Calculated properties

Compound, Space group, Theory, Remark, Result
Ba2C2Br, "C2/c, #15", SevenNet-0 (machine-learned potential), doubtful: it relaxed to a cell whose proportions differ from the given one's by over 8%, "Voigt–Reuss–Hill shear modulus 12.34 GPa; Young's modulus E in the Hill approximation 33.22 GPa; ν_VRH 0.346; speed of sound (longitudinal, polycrystalline) 3.537 km s⁻¹; aggregate shear-wave velocity VS 1.717 km s⁻¹; elastic-constant Debye temperature TD 184.8 K"
Cs2SnClBr5, "I4mm, #107", DFT (r2SCAN), -, Voigt–Reuss–Hill shear modulus 6.43 GPa; Young's modulus E in the Hill approximation 16.23 GPa; elastic stiffness constant C11 21.12 GPa; elastic stiffness constant C12 4.75 GPa; elastic stiffness constant C13 8.28 GPa